Computed values

rev-vdW-DF2 predicts that surface decomposition of SiHBr* to SiBr* + H* on the Si termination of tetragonal-phase MoSi2(112) (remark: the barrier may be too low, as DFT didn't follow the whole path) has a Si-H bond length in the transition state (breaking bond) of 1.99 Å, a ν‡ (magnitude of the imaginary frequency, fixed slab) of 440 1/cm, a transition-state net Bader charge of the adsorbate of -0.33 e and a zero-point energy correction to the forward activation energy of -0.06 eV.

r2SCAN+rVV10 gives the reaction [C4H9S]* + Ru(C6H6)(chd) → [C4H9S]Ru(C6H6)* + chd (Ru(C6H6)(chd) = (benzene)(1,3-cyclohexadiene)ruthenium) at a full inhibitor layer of butanethiol (bound by BuSH → C4H9S* + ½ H2; 5.7 per nm²), less one molecule per cell, on bare (0001) face of ruthenium (lateral cell area: 1.57 nm²) (remark: not checked against measurements; from a constrained structure, not a true saddle) an apparent activation energy relative to the separated reactants of 3.35 eV and a transition-state energy relative to the adsorbed state of 4.01 eV.

r2SCAN predicts that the Σ5 (430)/(100)[001] asymmetric tilt grain boundary in fcc Cu has a minimum Cu-Cu internuclear distance of 2.32 Å.

r2SCAN with half a core hole predicts that an O atom (of a hydroxyl; neighbours Ga at 2.01 Å (which has 5 O), Zn at 2.01 Å (4 O), Zn at 2.10 Å (5 O); H at 0.971 Å; 0.97 Å from the defect) at interstitial H (charge +1; as a hydroxyl; nearest metals Ga at 2.4 Å, Zn at 2.4 Å, Zn at 2.5 Å, Zn at 2.8 Å and Ga at 2.9 Å) in am-InGaZnO4 (broadening width 1 eV, energies corrected to reproduce the experimental peak in ZnO) (remark: not checked against measurements; a learned potential made the glass) has an O K-edge XANES peak cross-section (only peak) of 1.31 Mb.

DD-RSH-CAM gives Gd on Hf's site in monoclinic HfO2 (P21/c) (remark: this method missed its lab check; 4f levels left out) a (-1/+1) thermodynamic transition level above the valence band edge of 1.51 eV and a (-1/+1) thermodynamic transition level below the conduction band edge of 5.28 eV.

r2SCAN+rVV10 gives the reaction CH3* → CH2* + H* (decomposition of an adsorbed fragment; the group's H moves to a surface C atom that is bonded to its site) at the two atoms of one dimer (C-CH3 and bare C) on otherwise H-covered diamond(001)-2×1 (1.01 nm² slab cell) a QTAIM (Bader) charge of the reacting H atom at the transition state of 0.09 e.

r2SCAN-D4//ωB97X-D3(BJ) gives gaseous TaMe2⁻ (triplet, anion of: dimethyltantalum) (remark: a ground state's spin is unsure) a relative electronic energy of the quintet state (triplet = 0) of 0.11 eV.

r2SCAN predicts that yttrium palladium sulfide (YPd3S4) (Pm-3n) (r2SCAN-optimized geometry) has a product of bulk resistivity and electron mean free path, ρ₀λ, for constant mean free path of 27.7 ×10⁻¹⁶ Ω m².